DFT results

When MgSc2VO6 (P1) is calculated with r2SCAN+U, the hole mass (at 10° from [111]) is 7.7 m_e and the hole mass (at 18° from [01−1]) is 12 m_e. We ran DFT-r2SCAN on hollandite KIr4O8 (C2/m) and found that its states at the Fermi level per eV per atom of its element (Ir 5d) is 0.56 and its states at the Fermi level per eV per atom of its element (O 2p) is 0.17.